Computed values

a-In–Ga–Zn–O with cation ratio In:Ga:Zn = 1:4:1, Ga atom (bonded to 4 O; 3.13 Å from the defect) at interstitial H (charge -1; as H on metal; nearest metals Ga at 1.7 Å, Zn at 1.9 Å, Zn at 2.6 Å, Ga at 3.1 Å and Ga at 3.3 Å); r²SCAN (remark: such values missed their lab check; a learned potential made the glass; usually not the lowest form at this charge); quadrupole coupling C_Q of ⁷¹Ga -15.0 MHz; field-gradient asymmetry η 0.83
O-vacancy–2H complex near the interface of a HfO2 overlayer on GaN(0001), 0.8 Å into the amorphous HfO2 from interface 1, the Ga face, (0001), of GaN against HfO2; HISS (remark: one site in one model; one charge is only metastable; the passivant doesn't stay bonded at the defect; the same calculation in HSE06 missed its lab check); transition level above valence band of GaN (+2/+1) 5.24 eV
amorphous In-Ga oxide (In:Ga = 1:1), O atom (bonded to 1 In and 2 Ga; 3.07 Å from the defect) at an O vacancy with one H 2.6 Å away (charge -1; as H on metal; the missing O was bonded to 2 In and 1 Ga; the metals nearest to the vacant site are Ga at 1.6 Å, In at 1.9 Å, In at 2.0 Å, Ga at 3.6 Å and In at 3.7 Å); r²SCAN (remark: such values missed their lab check; a learned potential made the glass; metals trap two of the electrons, and in HSE06 such forms are almost never as stable as charge +1); quadrupole coupling C_Q of ¹⁷O 5.81 MHz; field-gradient asymmetry η 0.22
amorphous GaZnO_x (Ga/Zn = 1/2), Zn atom (bonded to 4 O; 3.34 Å from the defect) at an O vacancy holding one H (charge -1; as H on metal; the missing O was bonded to 1 Ga and 3 Zn; nearest metals Zn at 1.8 Å, Zn at 1.9 Å, Ga at 2.3 Å, Zn at 2.4 Å and Zn at 3.3 Å); LAK on r2SCAN geometries (remark: such values missed their lab check; a learned potential made the glass; metals trap two of the electrons, and in HSE06 such forms are almost never as stable as charge +1; includes a lasting rearrangement of the glass); quadrupole coupling C_Q of ⁶⁷Zn -18.8 MHz
monoclinic Ga2O3, Zn_Ga defect, on the Ga site with 4 O neighbours at a mean 1.84 Å, net spin 2 μB at charge +1 and 1 μB at charge 0, in a metastable form at charge 0; r²SCAN (remark: one charge would lose its carrier to a band; the host also self-traps holes; such energies were too low in their lab check); vertical photoionization energy (hole release from charge +1) 0.73 eV
product complex of the gas-phase protolysis Rh(cod)Cp + PH3 → Rh(PH2)(cod) + CpH, singlet; cod: 1,5-cyclooctadiene; ωB97M-V//ωB97X-D3(BJ) (remark: not checked against measurements); enthalpy at 298 K relative to the separated reactants 58.2 kJ/mol
GaN in P63mc, recoil event initiated on the gallium sublattice, wurtzite structure, bonded to 4 N, 192-atom cell at 0 K, kicked along [0.91 -0.22 -0.69 -1], 48° from pointing at a bonded neighbour, on a line that passes 0.9 Å from the N atom 4.5 Å ahead, one trajectory after a recoil of 29.7 eV; r2SCAN molecular dynamics; kinetic energy of the struck atom (at 59.61 fs) 0.82 eV; kinetic energy of the struck atom (at 87.02 fs) 0.41 eV; kinetic energy of the struck atom (at 129.04 fs) 0.10 eV; kinetic energy of the struck atom (at 195.19 fs) 0.11 eV; kinetic energy of the struck atom (at 291.45 fs) 0.09 eV; kinetic energy of the struck atom (at 433.42 fs) 0.04 eV
a-In–Ga–Zn–O with cation ratio In:Ga:Zn = 2:3:1, Ga atom (bonded to 5 O; 2.99 Å from the defect) at interstitial H (charge +1; as a hydroxyl; nearest metals Ga at 2.4 Å, Ga at 2.5 Å, In at 2.7 Å, Ga at 2.9 Å and Ga at 3.0 Å); r²SCAN (remark: such values missed their lab check; a learned potential made the glass); quadrupole coupling C_Q of ⁷¹Ga 19.0 MHz; field-gradient asymmetry η 0.07
alpha-cristobalite SiO2 (101) surface carrying 4.9 × 10¹⁴ single silanols/cm², band of the bend of OH bonded to Si (mixed with the Si-O stretch of OH bonded to Si; one mode per cell) at the reacting site before the step O-HfBr3* + H2S → O-HfBr2(SH)* + HBr (earlier: HfBr4 binds at O-H and loses Br as HBr), 1.6 nm² cell; GGA-PBEsol (remark: such values missed their lab check in r2SCAN+rVV10); harmonic wavenumber 900 cm-1
hydroxyl-terminated wurtzite ZnO(0001) with bridging OH at a surface density of 5.6 nm⁻², surface Zn atom (bonded to 4 O; 1.3 Å below the adsorbate-free surface's top heavy atom; one of 2 alike) beside intact adsorbed CO2, coverage 0.92 per nm²; HSE06 ΔSCF on r2SCAN+rVV10 geometries (remark: the slab has an unscreened polarization field; the slab's own field lowers the top's lines by roughly 0.2 eV against the substrate's; a bond of the surface opens); core-level Zn 2p3/2 binding-energy shift (relative to the substrate's own line) 0.51 eV
NbBr5* → NbBr4* + Br* on Si-terminated NbSi2(10-12) with 6.5 Br nm⁻² preadsorbed, 1.53 nm² cell; rev-vdW-DF2 (remark: this method missed its lab check on clean surfaces' barriers; the surface itself rearranges; the barrier may be far too high, as the top wasn't joined to the reactant; no saddle, as the path falls straight to the products); energy of the proposed path's top above the adsorbed reactant 0.50 eV
Zn substituting for Se in free-standing monolayer 2H-WSe2; HSE (remark: not checked against measurements); formation energy when neutral (from hcp Zn and solid Se) 3.59 eV
Pt(111)-adsorbed Si(CH3)(OC(CH3)(CHC(CH3)(O))); optB88-vdW//rev-vdW-DF2 (remark: the same calculation in rev-vdW-DF2 missed its lab check); formation energy (against CH4(g), SiH4(g), H2O(g) and H2(g)) 1.79 eV
reaction Al(C2H5)2(acac)* → Al(C2H5)(acac)* + C2H5* on Al-terminated Ni2Al3(10-11), acac: acetylacetonate; harmonic transition-state theory on optB88-vdW//rev-vdW-DF2 (remark: the same calculation in rev-vdW-DF2 missed its lab check on barriers); log10 of the forward rate constant in s⁻¹ (200 °C) 8.1; log10 of the forward rate constant in s⁻¹ (300 °C) 8.7; log10 of the forward rate constant in s⁻¹ (400 °C) 9.1; log10 of the backward rate constant in s⁻¹ (300 °C, per site at unit coverages) 4.5; log10 of the reaction probability per collision from the gas (300 °C) 0.0
H2 adsorbed on Si-terminated MnP-type RhSi(011) (axes b < a < c) precovered with 18.9 F per nm², 1.58 nm² cell; r2SCAN+rVV10//rev-vdW-DF2 (remark: the same calculation in rev-vdW-DF2 missed its lab check on clean surfaces; the surface itself rearranges; the layer rearranges into a lower form than its reference; an adsorbed state may be short-lived; the layer has a lower arrangement that the search missed; may include a further rebuilding of the surface); adsorption energy (negative if bound) -0.06 eV; change in adsorption energy from the clean surface (positive if weaker) 0.00 eV
reaction Cu(iPr-amd)* + H* → Cu* + HiPr-amd* on Al/Cu-terminated η2-CuAl(001) (axes b < c < a), HiPr-amd: N,N'-diisopropylacetamidine, iPr-amd: N,N'-diisopropylacetamidinate; harmonic transition-state theory on RPBE//rev-vdW-DF2; log10 of the forward rate constant in s⁻¹ (200 °C, per site at unit coverages) -2.1; log10 of the forward rate constant in s⁻¹ (300 °C, per site at unit coverages) 0.5; log10 of the forward rate constant in s⁻¹ (400 °C, per site at unit coverages) 2.4; log10 of the backward rate constant in s⁻¹ (300 °C, per site at unit coverages) 6.5
a-In–Ga–Zn–O with cation ratio In:Ga:Zn = 2:1:3, In atom (bonded to 6 O; 3.71 Å from the defect) at an O vacancy (charge +2; the missing O was bonded to 2 Ga and 2 Zn; nearest metals Ga at 1.9 Å, Zn at 2.4 Å, Ga at 2.4 Å, Zn at 2.5 Å and Zn at 3.6 Å); HSE06 on r2SCAN geometries (remark: such values missed their lab check, which had only other elements; a learned potential made the glass; includes a lasting rearrangement of the glass); quadrupole coupling C_Q of ¹¹⁵In -198 MHz
the aqueous equilibrium [HfF4(H2O)4] + F⁻ ⇌ [HfF5(H2O)2]⁻ + 2 H2O; r2SCAN-D4/SMD//B3LYP-D4 with no outer waters (remark: the same calculation in ωB97M-V/SMD missed its lab check; the method's mean absolute error on like measurements is 10.1 log units); log10 of the binding constant at 25 °C 20.6
luzonite Ga0.75Al0.25As, Rh_Ga defect, an ordered alloy; HSE; zero phonon line (electron capture at charge 0) 0.90 eV
scission of the germanium–oxygen bond in Ge(OH)F2-OSiH3 (a molecular model for the oxide of SiGe) by H3PO4 in water, 3 further explicit waters, etchant at 1 mol/L, associative path; PBE0-D3(BJ)/SMD//B3LYP-D4 (remark: this method missed its lab check); Gibbs energy of the fourth intermediate relative to the separated reactants (adduct, 25 °C) 7.0 kJ/mol; Gibbs energy of the fifth transition state relative to the separated reactants (Ge-O breaks, 25 °C) 17.7 kJ/mol; Gibbs energy of the product complex relative to the separated reactants (25 °C) 3.2 kJ/mol
3C-SiC in F-43m, B_C–B_C center, 3C polytype, charge -1, spin 1/2, about C2v symmetry, nucleus: B with 4 Si at 1.92 to 1.97 Å, part of the defect and with the most spin, mean of 2 alike; DD-PBE0 on HSE06 geometries; isotropic ¹¹B hyperfine coupling a 20.6 MHz; axial ¹¹B hyperfine coupling b (A∥ = a + 2b) 16.6 MHz; quadrupole coupling eQVzz/h of ¹¹B 1.42 MHz; net spin on the atom (in its Voronoi cell) 0.232 electrons
vacuum-separated HfO2 (100) slab containing 6 cation planes and constructed from the non-centrosymmetric orthorhombic structure (space group Pca2_1), polar axis c, with 1 HCl taken up on each face per 25 Å² cell; HSE06 on r2SCAN+rVV10 geometries (remark: not checked against measurements; the bare film is only metastable; sensitive to the arrangement of H); change in ionisation energy from the bare film (from the bulk band edge, mean of both faces) 0.46 eV
bilayer of GaSe-type Ga2SSe (Se-Ga-Ga-S from the bottom) on ZrS2 in AbC BaaB stacking, sites lettered from the bottom, anions in capitals, strained to a common lattice; HSE06-D3(BJ) on r2SCAN+rVV10 geometries (remark: not checked against measurements; sensitive to the layer spacing, which this method didn't relax); energy relative to AbC AccA stacking 19.35 meV per unit cell
amorphous InZnO_x (In/Zn = 1/1), In atom (bonded to 5 O at 2.06 to 2.17 Å), defect-free, quenched sample 7; LAK on r2SCAN geometries (remark: such values missed their lab check, which had only other elements; a learned potential made the glass); quadrupole coupling C_Q of ¹¹⁵In -229 MHz